Q: What does HSEsol give for GaAlP2 (space group P3m1, no. 156) (P3m1 atomic arrangement with 50% mixed pairs) (remark: doubtful: it includes the strain energy of another functional's geometry)?
A: The E − E(P3m1 order, 38% unlike pairs) is 0.695 meV atom⁻¹.

Task: estimate the PET-OMat-S (machine-learned potential) result for Zn2SSe (space group P3m1, no. 156) (P3m1 atomic arrangement with 12% mixed pairs).
Answer: E − E(P3m1 order, 38% unlike pairs) -0.504 meV atom⁻¹